Computed values

When the P_i⁰ defect in In4Ga3P2As5 (space group No. 160) (42-atom supercell, elemental reference states) is calculated with PBEsol, the energy of formation is 1.8 eV.